crystal, case, method, remark, result
single-layer α-In2Se3-structured AlGaTe3 with atomic planes Te/Al/Te/Ga/Te from the bottom up, "reversed state with the fourfold cation uppermost, in-plane lattice held at the polar value, polar state having the fourfold cation beneath", PBEsol with spin-orbit coupling, not checked against measurements; the polar form is unstable, "valence band edge position EV relative to E_vac above the slab (at 0.26 of the path from Γ to M) -4.344 eV; conduction-band minimum E_CBM at fractional position 0.96 along Γ→M, with the vacuum level above set to zero -3.731 eV"
single-layer α-In2Se3-structured AlInSe3 with atomic planes Se/Al/Se/In/Se from the bottom up, "reversed state with the fourfold cation uppermost, in-plane lattice held at the polar value, polar state having the fourfold cation beneath", r²SCAN+rVV10, not checked against measurements, VBM at K relative to the vacuum level above -5.492 eV; conduction band minimum at Γ relative to the top vacuum level -3.700 eV
an antiparallel bilayer of boron phosphide in Ab Cb stacking, "sites lettered from the bottom, anions in capitals", optB86b-vdW, not checked against measurements, VBM relative to the vacuum level above -5.315 eV; conduction band edge with respect to the vacuum level above the slab -4.884 eV
antiparallel MgCl2/PtSe2 heterobilayer with AbC BaC stacking (MgCl2 on top), "site letters run upward, cations lowercase and anions uppercase, layers constrained to equal in-plane lattice constants", LDA, not checked against measurements, VBM relative to the vacuum level above -5.633 eV; conduction band edge with respect to the vacuum level above the slab -4.295 eV
ZrS2-supported HfSSe layer (S-Hf-Se upward) in AbC BaC registry, "site letters run upward, cations lowercase and anions uppercase, layers constrained to equal in-plane lattice constants", rev-vdW-DF2 with spin-orbit coupling, not checked against measurements, Ev(Γ) vs. top-surface vacuum level -5.755 eV; VBM weight on layer 1 from the bottom 0.00 %; VBM weight on layer 2 from the bottom 100 %; CBM energy at the M point referenced to the top-surface vacuum level -5.495 eV; fraction of the CBM probability density in layer 1 from the bottom 98 %; fraction of the CBM probability density in layer 2 from the bottom 2 %
a bilayer of HfSSe (Se-Hf-S from the bottom) on HfSe2 in AbC BaC stacking, "sites lettered from the bottom, anions in capitals, strained to a common lattice", r²SCAN+rVV10, not checked against measurements, Ev(Γ) vs. top-surface vacuum level -5.807 eV; VBM weight on layer 1 from the bottom 99 %; VBM weight on layer 2 from the bottom 1 %; CBM energy at the M point referenced to the top-surface vacuum level -4.997 eV; fraction of the CBM probability density in layer 1 from the bottom 96 %; fraction of the CBM probability density in layer 2 from the bottom 4 %
an antiparallel bilayer of MgBr2 on SnSe2 in AbC BaC stacking, "sites lettered from the bottom, anions in capitals, strained to a common lattice", optB86b-vdW, not checked against measurements, VBM relative to the vacuum level above -5.976 eV; conduction band edge with respect to the vacuum level above the slab -5.279 eV
"two GaSe-type In2SSe layers, S-In-In-Se (from the bottom) on Se-In-In-S (from the bottom), AbbA CbbC stacked", "stacking listed bottom to top, anions in uppercase", r²SCAN+rVV10, not checked against measurements, "valence-band maximum (VBM) energy referenced to the upper vacuum level, at a fraction 0.11 of the path from Γ to K -6.058 eV; VBM weight on layer 1 from the bottom 50 %; VBM weight on layer 2 from the bottom 50 %; conduction band minimum at Γ relative to the top vacuum level -4.400 eV; fraction of the CBM probability density in layer 1 from the bottom 50 %; fraction of the CBM probability density in layer 2 from the bottom 50 %"
ZrS2-supported PtSSe layer (S-Pt-Se upward) in AbC BaC registry, "site letters run upward, cations lowercase and anions uppercase, layers constrained to equal in-plane lattice constants", rev-vdW-DF2 with spin-orbit coupling, not checked against measurements, "valence-band maximum (VBM) energy referenced to the upper vacuum level, at a fraction 0.28 of the path from Γ to K -5.513 eV; VBM weight on layer 1 from the bottom 16 %; VBM weight on layer 2 from the bottom 84 %; CBM energy at the M point referenced to the top-surface vacuum level -5.000 eV; fraction of the CBM probability density in layer 1 from the bottom 99 %; fraction of the CBM probability density in layer 2 from the bottom 1 %"
bilayer of H-WSeTe (Se-W-Te from the bottom) in AbA CaC stacking, "stacking listed bottom to top, anions in uppercase", optB86b-vdW, not checked against measurements, VBM relative to the vacuum level above -4.143 eV; conduction band edge with respect to the vacuum level above the slab -3.352 eV
bilayer of GaSe-type Ga2SSe (Se-Ga-Ga-S from the bottom) on SnS2 in AbC BaaB stacking, "site letters run upward, cations lowercase and anions uppercase, layers constrained to equal in-plane lattice constants", optB86b-vdW, not checked against measurements, VBM relative to the vacuum level above -6.235 eV; conduction band edge with respect to the vacuum level above the slab -5.649 eV
Janus WSSe homobilayer with atomic sequence Se-W-S-S-W-Se and stacking sequence AbA BcB from bottom to top, "under -4% biaxial strain, stacking listed bottom to top, anions in uppercase", r²SCAN+rVV10, not checked against measurements, "Ev(Γ) vs. top-surface vacuum level -5.074 eV; VBM weight on layer 1 from the bottom 48 %; VBM weight on layer 2 from the bottom 52 %; CBM energy at 0.53 of the distance from Γ to K, referenced to the top-surface vacuum level -3.550 eV; fraction of the CBM probability density in layer 1 from the bottom 58 %; fraction of the CBM probability density in layer 2 from the bottom 42 %"
HfSe2-supported SnSSe layer (S-Sn-Se upward) in AbC BaC registry, "site letters run upward, cations lowercase and anions uppercase, layers constrained to equal in-plane lattice constants", optB86b-vdW, not checked against measurements, VBM relative to the vacuum level above -5.464 eV; conduction band edge with respect to the vacuum level above the slab -5.254 eV
bilayer of WSiGeN4 (N-Si-N-W-N-Ge-N from the bottom) on MoSi2N4 in AbBcBbA BcCaCcB stacking, "site letters run upward, cations lowercase and anions uppercase, layers constrained to equal in-plane lattice constants", rev-vdW-DF2 with spin-orbit coupling, not checked against measurements, Ev(Γ) vs. top-surface vacuum level -5.832 eV; VBM weight on layer 1 from the bottom 36 %; VBM weight on layer 2 from the bottom 64 %; CB edge position (K point) vs. top vacuum level -4.347 eV; fraction of the CBM probability density in layer 1 from the bottom 100 %; fraction of the CBM probability density in layer 2 from the bottom 0.00 %
parallel bilayer of GaSe-type AlTe in AbbA BccB stacking, "stacking listed bottom to top, anions in uppercase", rev-vdW-DF2, not checked against measurements, VBM relative to the vacuum level above -5.229 eV; conduction band edge with respect to the vacuum level above the slab -3.823 eV
"2D SiGeSe2 (SnS prototype), top Si+Se, bottom Ge+Se", structure relaxed starting from a polar configuration, GGA-PBEsol, not checked against measurements; another form is lower than the polar one, VBM relative to the vacuum level above -4.286 eV; conduction band edge with respect to the vacuum level above the slab -3.687 eV
a bilayer of H-MoSTe (Te-Mo-S from the bottom) on MoSe2 in AbA CaC stacking, "sites lettered from the bottom, anions in capitals, strained to a common lattice", HSE06 on r²SCAN+rVV10 geometries, not checked against measurements, Ev(Γ) vs. top-surface vacuum level -6.366 eV; VBM weight on layer 1 from the bottom 2 %; VBM weight on layer 2 from the bottom 98 %; CB edge position (K point) vs. top vacuum level -5.385 eV; fraction of the CBM probability density in layer 1 from the bottom 100 %; fraction of the CBM probability density in layer 2 from the bottom 0.00 %
bilayer of H-MoSeTe (Se-Mo-Te from the bottom) on H-MoSeTe (Te-Mo-Se from the bottom) in AbA BaB stacking, "stacking listed bottom to top, anions in uppercase", r²SCAN+rVV10, not checked against measurements, Ev(Γ) vs. top-surface vacuum level -4.399 eV; VBM weight on layer 1 from the bottom 50 %; VBM weight on layer 2 from the bottom 50 %; CB edge position (K point) vs. top vacuum level -3.572 eV; fraction of the CBM probability density in layer 1 from the bottom 50 %; fraction of the CBM probability density in layer 2 from the bottom 50 %
"1L Al2SeTe2 (α-In2Se3 prototype, bottom→top Se-Al-Te-Al-Te)", "polar starting point (bottom metal in tetrahedra, top metal in octahedra), relaxed", PBEsol with spin-orbit coupling, "not checked against measurements; rough, as the gap is nearly or fully closed; another form is lower than the polar one", Ev(Γ) vs. top-surface vacuum level -5.087 eV; conduction band minimum at Γ relative to the top vacuum level -5.019 eV
pair of In2S3 monolayers isostructural with α-In2Se3 and stacked fourfold side to fourfold side as AcBbA (lower) and BcCaB (upper), "vertical pressure Pz = 2 GPa, site labels in bottom-up order, uppercase anions", rev-vdW-DF2, "not checked against measurements; a layer's own planes slip at some shifts, so it may keep its form only by symmetry", VBM relative to the vacuum level above -7.204 eV; conduction band edge with respect to the vacuum level above the slab -6.296 eV
6-layer MoS2 stack with AbA CaC AbA BcB AbA BcB stacking, "stacking listed bottom to top, anions in uppercase", HSE06 on r²SCAN+rVV10 geometries, not checked against measurements, Ev(Γ) vs. top-surface vacuum level -5.774 eV; VBM weight on layer 1 from the bottom 1 %; VBM weight on layer 2 from the bottom 8 %; VBM weight on layer 3 from the bottom 25 %; VBM weight on layer 4 from the bottom 38 %; VBM weight on layer 5 from the bottom 22 %
antiparallel bilayer CaBr2 (CdI2 structure) in AbC AcB stacking, "stacking listed bottom to top, anions in uppercase", r²SCAN+rVV10, not checked against measurements, "valence-band maximum (VBM) energy referenced to the upper vacuum level, at a fraction 0.20 of the path from Γ to K -7.826 eV; VBM weight on layer 1 from the bottom 46 %; VBM weight on layer 2 from the bottom 54 %; CBM energy at the M point referenced to the top-surface vacuum level -2.537 eV; fraction of the CBM probability density in layer 1 from the bottom 71 %; fraction of the CBM probability density in layer 2 from the bottom 29 %"
"bilayer GaS (parallel, AbbA BccB stacking)", "vertical pressure Pz = 2 GPa, site labels in bottom-up order, uppercase anions", HSE06 on r²SCAN+rVV10 geometries, not checked against measurements, "valence-band maximum (VBM) energy referenced to the upper vacuum level, at a fraction 0.13 of the path from Γ to K -6.351 eV; VBM weight on layer 1 from the bottom 50 %; VBM weight on layer 2 from the bottom 50 %; CBM energy at the M point referenced to the top-surface vacuum level -3.669 eV; fraction of the CBM probability density in layer 1 from the bottom 48 %; fraction of the CBM probability density in layer 2 from the bottom 52 %"
H-phase MoTe2 monolayer supported on a polar CuGaP2Se6 monolayer, "√3×√3 on 1×1 cells, rotated by 30°, the polar layer strained to fit, the polar layer's dipole away from H-MoTe2, which lies on its side without the Cu", r²SCAN+rVV10, "not checked against measurements; the polarity is only the starting one, as the polar layer doesn't keep both", "valence-band maximum (VBM) referenced to the upper vacuum level, at the zone-folded Γ point of the supercell -5.083 eV; VBM weight on layer 1 from the bottom 0.00 %; VBM weight on layer 2 from the bottom 100 %; conduction band minimum relative to the vacuum above (at K in the supercell's folded zone) -4.201 eV; fraction of the CBM probability density in layer 1 from the bottom 96 %; fraction of the CBM probability density in layer 2 from the bottom 4 %"